Relaxed structures from a DFT study of the etch step *AsH2 + *AsH → *As + AsH3(g) (AsH3 forming from AsH2 and a neighbouring AsH; once the site has reacted with 3 HF) on bare In0.5Ga0.5As(110)

They can include metastable forms and reference structures, such as a clean host or a free molecule. Learned potentials proposed many of the starting structures, and made any amorphous part.

A slab (As29F3Ga15In15), relaxed in r2SCAN+rVV10 with the first 24 atoms held:
62
Lattice="10.1604 0 0 -0.0606 14.3474 0 0 0 25" pbc="T T F"
As 9.29 2.441 6
As 2.495 7.223 6.001
As 5.863 12.005 6.002
As 2.868 0.101 6.187
As 6.235 4.884 6.186
As 9.6 9.665 6.185
In 0.324 0.246 6.726
In 3.692 5.027 6.726
In 7.057 9.808 6.729
Ga 7.025 2.679 6.833
Ga 0.23 7.46 6.834
Ga 3.598 12.243 6.835
As 5.894 1.146 8.337
In 0.028 3.471 8.277
As 9.26 5.927 8.338
In 3.393 8.253 8.278
As 2.467 10.711 8.339
In 6.761 13.036 8.279
Ga 3.418 1.101 8.382
Ga 6.785 5.884 8.382
Ga -0.008 10.668 8.379
As 2.648 3.445 8.492
As 6.013 8.226 8.495
As 9.381 13.01 8.493
Ga 3.508 4.738 10.442
As 5.969 4.786 10.43
As 2.472 14.321 10.433
In 6.81 2.315 10.508
As 9.45 2.257 10.506
In 0.04 7.088 10.508
As 2.672 7.077 10.544
Ga 6.803 9.431 10.508
As 9.288 9.558 10.451
As 6.016 11.787 10.513
In 3.395 11.859 10.504
Ga 0.003 14.24 10.487
Ga 0.324 3.583 12.293
As 2.729 3.577 12.448
As 5.923 8.234 12.507
As 9.162 13.127 12.462
As 6.002 0.969 12.569
Ga 3.455 8.251 12.611
Ga 6.686 12.988 12.567
In 3.385 1.038 12.696
As 9.457 5.769 12.688
As 2.618 10.609 12.675
In -0.011 10.676 12.709
In 6.816 5.729 12.761
F 0.051 2.435 13.779
Ga 0.368 7.397 14.16
Ga 3.572 12.259 14.208
In 0.035 0.332 14.301
In 3.802 5.028 14.35
In 6.964 9.85 14.255
Ga 6.608 2.065 14.662
As 2.718 7.377 14.808
As 5.958 12.209 14.804
As 2.587 0.009 15.022
As 6.27 4.502 15.041
As 9.468 9.444 14.955
F 8.323 1.22 15.055
F 5.671 1.25 15.928
